Computed values

tetragonal VLaO4 (+2% uniaxial strain along [100], other dimensions held) was studied in SevenNet-l3i5 (machine-learned potential), where its energy relative to the unstrained cell equals 2.991 meV/atom and its uniaxial stress, positive in tension equals 2.924 GPa.

Al5InP3Sb3 (space group P3m1) (-0.8% biaxial strain in the (0001) plane) was studied in mBEEF, where its energy relative to the unstrained cell equals 1.541 meV/atom and its mean in-plane stress, positive in tension equals -1.167 GPa.

CdPt8 (space group I4/mmm) was studied in DFT (PBEsol), where its density of states within about 0.2 eV of the Fermi level equals 1.065 states/eV per atom.

PtNiGe2 (space group P21/m) was studied in DFT (PBEsol), where its density of states within about 0.2 eV of the Fermi level equals 0.233 states/eV per atom.